{"formula": "cubic ScMo", "sg": "#221", "xc": "r2SCAN", "root-mean-square Fermi velocity [10⁵ m/s]": 4.19, "plasma frequency along a [eV]": 5.93, "plasma frequency along b [eV]": 5.93, "plasma frequency along c [eV]": 5.93}
{"formula": "rhombohedral FeCo6", "sg": "#148", "xc": "a learned potential, at 300 K with vibrations, on a structure that the potential relaxed and DFT didn't", "volume at 300 K with vibrations by a learned potential [Å³ per atom]": 11.10}
{"formula": "triclinic CuV2O6", "sg": "#2", "case": "(101) surface", "xc": "r2SCAN", "ionization energy [eV]": 7.41}
{"formula": "orthorhombic Ni5Si", "sg": "#65", "xc": "r2SCAN", "largest atomic moment [μB]": 0.46, "magnetisation [T]": 0.35, "size of the spin polarisation at Fermi level [%]": 53, "lead of parallel spins over the best other order [meV per magnetic atom]": 16}